Compound; Symmetry; System; Functional; Cell volume per atom [Å³/atom]
Sn3Ge5; Pm; at 1 GPa; PET-OMat-S (machine-learned potential); 28
Ge9Sn2Si; Cm; +0.75% uniaxial strain along [001]; LDA; 24